First-principles data

r²SCAN run on kesterite Cu2BeSnSe4 finished: mean on site force constant (Cu) = 61 N/m, mean on site force constant (Be) = 104 N/m, mean on site force constant (Sn) = 179 N/m, mean on site force constant (Se) = 138 N/m
r²SCAN run on tetragonal K2ScSi4O10F (I4/m) finished: rms displacement at 298 K (O, c) = 0.109 Å, rms displacement at 298 K (O, perpendicular to c) = 0.110 Å, rms displacement at 298 K (F, c) = 0.068 Å, rms displacement at 298 K (F, perpendicular to c) = 0.156 Å
r2SCAN+SOC run on orthorhombic HgZn3O4 (Pmn2_1), p-type transport (remark: The undoped crystal's own electrons and holes change the coefficient by 10 μV/K or more up to 10¹⁹ per cm³ at 300 K, up to 10²⁰ at 600 K and up to 10²⁰ at 900 K, and the second set's often at heavier doping and lower temperature too. Those values, of which some even have their sign reversed, hang on the gap, and on giving electrons and holes the same relaxation time. r2SCAN usually makes a gap too narrow. HSE06 gives these bands a gap of 1.22 eV) finished: highest power factor over relaxation time (with a coefficient of at least 100 microvolt per K, 300 K) = 10 ×10¹⁰ W/(m K² s)
r2SCAN+rVV10 run on Cs2ZnBr4 (Pnma) finished: highest phonon frequency = 237 cm-1, highest longitudinal phonon frequency at gamma = 235 cm-1, mean phonon frequency = 87 cm-1, Debye temperature of the mean phonon frequency = 167 K, widest phonon gap = 68 cm-1, zero point energy = 16.2 meV/atom